First-principles data

We ran SOGGA on Cr3Si [Pm-3n] and found that its density of states within about 0.2 eV of the Fermi energy is 0.662 states/eV per atom.